DFT results

Q: What does SCAN0 give for LiCaBi (No. 194) (remark: doubtful: the step to a band edge, which was taken from another method's bands, may not hold here)?
A: The theoretical electronic band gap is 1.2 eV.

Task: estimate the HSE12 result for Sr$_2$Pt$_3$Ag$_4$ (No. 69).
Answer: theoretical electronic band gap 0.0 eV

Q: What does BLYP give for LaYLiAl (No. 99)?
A: The theoretical electronic band gap is 0.0 eV.

Task: estimate the HSEsol result for TaSe$_5$ (No. 63) (+1% biaxial strain in the (100) plane).
Answer: theoretical electronic band gap 0.0 eV

Q: What does r2SCAN+rVV10 give for MnGeO$_3$ (No. 155) (remark: not the ground state)?
A: The theoretical electronic band gap is 0.2 eV.

Task: estimate the r2SCAN+rVV10 result for La2Co2ZnCd (P-3m1) (on the lattice of La2Pd2ZnCd).
Answer: theoretical electronic band gap 0.0 eV

Task: estimate the GGA-PBEsol result for Co$_2$Ru$_4$Ni$_6$Cu$_3$ (No. 12) (-2.25% uniaxial strain along [010]).
Answer: theoretical electronic band gap 0.0 eV

Q: What does GGA-PBEsol give for GaAl$_5$SbAs$_5$ (No. 25) (+1.5% shear strain between [100] and [010])?
A: The theoretical electronic band gap is 0.9 eV.

Task: estimate the HSE06@PBE result for Rh2O3(II)-type In$_2$O$_3$.
Answer: theoretical electronic band gap 2.4 eV
Measurements on In2O3 (cubic, Ia-3) find a band gap of 2.8 eV (direct).

Task: estimate the GW (G0W0 from r2SCAN) result for Cs$_2$Rb$_2$KCuSb$_2$ (No. 166) (-1% biaxial strain in the (10-10) plane).
Answer: theoretical electronic band gap 1.7 eV

Task: estimate the AM05 result for La$_6$Co$_2$Pd (No. 162) (P-31m order with 33% unlike pairs).
Answer: theoretical electronic band gap 0.0 eV

Q: What does GGA-PBEsol give for stannite Cu$_2$CdSiTe$_4$ (-2.4% biaxial strain in the (110) plane)?
A: The theoretical electronic band gap is 0.1 eV.